First-principles data

1. Cs2SeF2Br2Cl2 (space group Fmmm): rMS-RPBEl formation energy -1.38 eV/atom
2. indium niobate (space group F-43m): PBEsol formation energy -2.13 eV/atom
3. Hf2IrMn3 (space group R-3m): PBEsol (remark: not the ground state) formation energy -0.45 eV/atom
4. AlNi4Sb (space group F-43m): PET-OMat-S (machine-learned potential) formation energy -0.09 eV/atom
5. InAlSe2 (space group I4/mcm): r2SCAN formation energy -0.85 eV/atom
6. Cu2GeHgS2Se2 (space group Fmm2): PBEsol formation energy -0.28 eV/atom
7. F6LiRbZr (space group P312): WC formation energy -3.50 eV/atom
8. AlHNaP (space group P63mc): AM05 formation energy -0.44 eV/atom
9. CoCr4MnSe8 (space group F-43m): MACE-MPA-0 (machine-learned potential) (remark: not the ground state) formation energy -0.45 eV/atom
10. CsH2KPt (space group R3m): LDA formation energy -0.34 eV/atom
11. magnesium boron nitride (space group P63/mmc): LDA formation energy -1.08 eV/atom
12. As2In7P5 (space group R3m): PET-OMat-S (machine-learned potential) formation energy -0.23 eV/atom
13. AlV4Zn5 (space group P1): r2SCAN formation energy -0.03 eV/atom
14. AlCNiRh2 (space group P4/mmm): HSE06 formation energy -0.39 eV/atom
15. As3Be4Na (space group R-3m): r2SCAN formation energy -0.31 eV/atom
16. MnRuAs4 (space group P2/m): vdW-DF-cx (remark: doubtful: it includes the strain energy of another functional's geometry) formation energy -0.30 eV/atom
17. AlRh7 (space group Fm-3m): RPA@r2SCAN formation energy -0.27 eV/atom
18. Cl4I2Rb2Se (space group I4/m): LDA (remark: doubtful: it includes the strain energy of another functional's geometry) formation energy -1.21 eV/atom
19. HfN4TaZr2 (space group P3m1): N12 formation energy -1.48 eV/atom
20. CuSnTa6 (space group Pm-3): MS-PBEl formation energy 0.07 eV/atom
21. AlCuPt2 (space group I4/mmm): HSE06 formation energy -0.86 eV/atom
22. Hf2MoSi6 (space group C222): r2SCAN formation energy -0.44 eV/atom
23. IrPdGe4 (space group P4/mmm): BLYP (remark: doubtful: it includes the strain energy of another functional's geometry) formation energy -0.07 eV/atom
24. NTi6 (space group P-31m): MS-PBEl formation energy -0.54 eV/atom
25. UCdNAs (space group R-3m): PBEsol formation energy -0.73 eV/atom
26. GaNV2 MAX phase: r2SCAN formation energy -0.86 eV/atom
27. HfPtSe3Te (space group P3m1): LDA formation energy -0.84 eV/atom
28. Cd2SeTe (space group P3m1): r2SCAN formation energy -0.65 eV/atom
29. PtAg5 (space group P-6m2): r2SCAN formation energy -0.02 eV/atom
30. Nb3Co2In3 (space group P-62m): HSE06 formation energy -0.07 eV/atom
31. BaSeBr (space group Immm): r2SCAN formation energy -2.14 eV/atom
32. Cs2Na2SeTe (space group P4mm): PET-OMat-S (machine-learned potential) formation energy -1.07 eV/atom